Q: What does HSE06 give for a silicon self-interstitial in 4H-silicon carbide (P6_3mc, No. 186) (4H polytype, charge -1, spin 1/2, about C1 symmetry, nucleus: C with 4 Si at 1.87 to 1.92 Å, 2.66 Å from the atom with the most spin) (remark: this charge is never the stable one)?
A: The isotropic HFCC for ¹³C is 29.7 MHz, the ¹³C anisotropic hyperfine parameter b (A∥ = a + 2b) is 3.52 MHz, the site spin magnetisation (Voronoi-cell integration) is 0.045 electrons, the l = 0 projected spin population in the atom's PAW sphere is 0.004 electrons and the local p-channel spin population (PAW-sphere projection) is 0.016 electrons.

Q: What does HSE06 give for a single vacancy adjacent to an oxygen substitutional in carbon (Fd-3m, No. 227) (charge -1, spin 3/2, about Cs symmetry, nucleus: C with 4 C at 1.53 to 1.55 Å, 6.6 Å from the atom with the most spin) (remark: the ground state is unsure)?
A: The isotropic HFCC for ¹³C is 10.1 MHz, the ¹³C anisotropic hyperfine parameter b (A∥ = a + 2b) is 1.28 MHz, the site spin magnetisation (Voronoi-cell integration) is 0.029 electrons, the l = 0 projected spin population in the atom's PAW sphere is 0.005 electrons and the local p-channel spin population (PAW-sphere projection) is 0.018 electrons.